Calculations on Rb2PbNpBr8 [P2/m] with r²SCAN+U yield a magnetic moment of 0.25 μB per atom.

With r²SCAN+rVV10, we obtain for Ba4AuTe3 [Pmmm] a magnetic moment of 0.10 μB per atom.

With r²SCAN, we obtain for Pd2SrO4 [I41/a] a magnetic moment of 0.29 μB per atom.

With r²SCAN+U, we obtain for Cu3Ag4RbF12 [Im-3] a magnetic moment of 0.20 μB per atom.

Calculations on Ni(CH3O2N2)2·2H2O [C2/c] with r²SCAN+U+rVV10 yield a magnetic moment of 0.00 μB per atom.

Calculations on Gd2BO3F3 [P21/c] with r²SCAN yield a magnetic moment of 0.00 μB per atom.

Calculations on RuHg2Br8 [P-1] with r²SCAN+rVV10 yield a magnetic moment of 0.00 μB per atom.

Calculations on Ag2SbF8 [C2/m] with r²SCAN+rVV10 yield a magnetic moment of 0.09 μB per atom.

Calculations on Li3GdSb2 [P-3m1] with r²SCAN yield a magnetic moment of 0.00 μB per atom.

With r²SCAN, we obtain for palladium (Pd) [R-3m] a magnetic moment of 0.42 μB per atom.

Calculations on GaIrMn [Pnma] with r²SCAN yield a magnetic moment of 0.00 μB per atom.

With r²SCAN+U, we obtain for NpCoBaO5 [C2/c] a magnetic moment of 0.50 μB per atom.

With r²SCAN+rVV10, we obtain for MnCuTe3 [P-1] a magnetic moment of 0.70 μB per atom.

With r²SCAN, we obtain for Ti3V3Ga2 [R32] a magnetic moment of 0.00 μB per atom.

With r²SCAN, we obtain for AgPbSe2O6 [C2/c] a magnetic moment of 0.00 μB per atom.

Calculations on EuCrO3 [Pnma] with r²SCAN+U yield a magnetic moment of 1.20 μB per atom.

Calculations on YbIn2O7B2 [C2] with r²SCAN yield a magnetic moment of 0.03 μB per atom.

Calculations on PuNpRb2S4 [P2/m] with r²SCAN+rVV10 yield a magnetic moment of 1.12 μB per atom.

With r²SCAN, we obtain for orthorhombic RuMoP a magnetic moment of 0.00 μB per atom.

Calculations on La8Sn5Bi [I-4] with r²SCAN yield a magnetic moment of 0.00 μB per atom.

Calculations on Cs2MnAlS4 [Fddd] with r²SCAN+rVV10 yield a magnetic moment of 0.00 μB per atom.

With r²SCAN, we obtain for Co4NiCuS8 [F-43m] a magnetic moment of 0.00 μB per atom.

Calculations on Cr3Mo2C2 [C2/m] with r²SCAN yield a magnetic moment of 0.11 μB per atom.

Calculations on VTa3S6 [P6322] with r²SCAN yield a magnetic moment of 0.00 μB per atom.